First-principles data

When Ag8Se (211) (I4/mmm) is calculated with r2SCAN+rVV10, the E_surf is 1.05 J/m². We ran r2SCAN+rVV10 on InGa2P3 (Cc) and found that its ΔE_f is -0.44 eV per atom. When BaMg17Y (R3m) is calculated with DFT (LDA), the calculated band gap E_g is 0.00 eV. We ran hybrid DFT (HSE06) on BiGd3O3 (C2/m) and found that its calculated minimum direct band gap is 0.96 eV. When S vacancy in Mg2CdZn2S5 (I-4m2) is calculated with r2SCAN, against HSE06's band edges, the depth of the deepest CTL from the closest band edge is 1.23 eV. We ran evGW0 on K4O5Te (I4) and found that its calculated band gap E_g is 5.02 eV. When Ga3Zr2 (110) (Fdd2) is calculated with r2SCAN+rVV10, the E_surf is 2.00 J/m². We ran DFT (r2SCAN) on Mg32PRh31Si32 (Cm) and found that its volume per atom is 15.4 Å3/atom. When HfN4Sc4 (R-3m) is calculated with DFT (LDA), the volume per atom is 12.3 Å3/atom. We ran DFT (r2SCAN) on the Cu interstitial (Cu_i) in Ni13Pd2 (P-1) (remark: with the framework broken) and found that its binding energy (BE) of one additional Cu atom is -1.13 eV. When NbGa3 (Pm-3m) is calculated with DFT (r2SCAN), the ΔE_f is -0.12 eV per atom. When TbTh3 (111) (Pm-3m) is calculated with DFT (r2SCAN), the E_vac − E_F is 3.64 eV. When breyite (calcium metasilicate) is calculated with r2SCAN+rVV10, the conduction-band effective mass is 0.51 mₑ. Measurements on AgAlTe2 (I-42d) find a band gap of 2.2 eV (chalcopyrite). We ran r2SCANh on silver aluminum telluride (I-42d) and found that its calculated band gap E_g is 2.25 eV. We ran DFT-PBEsol on AlCTa3 (023) (Cmcm) and found that its E_surf is 2.95 J/m². We ran HSE06 with spin-orbit coupling where it matters, at 300 K on hexagonal GaInO3 and found that its electron density-of-states effective mass (HSE06) is 0.24 mₑ.